DFT results

r2SCAN+rVV10 run on a-Ta2O5 (4.7 OH/nm²), Hf atom (bonded to 4 Cl, and to 2 O of the surface) of intact adsorbed HfCl4, coverage = 0.79/nm2 (remark: one small patch, and a learned potential made the glass; the surface is metastable, as it has a lower form) finished: shortest Hf-Cl bond distance = 2.34 Å, maximum Hf–Cl bond length = 2.56 Å, shortest adsorbate–surface Hf–O distance = 2.13 Å, longest adsorbate–surface Hf–O bond = 2.18 Å, vertical position with respect to the top non-H surface atom prior to adsorption = -0.7 Å